Compound  Symmetry  Functional  Theoretical electronic band gap [eV]
F1 Ir1 Te1  P3m1, #156  HSE06+D3  1.5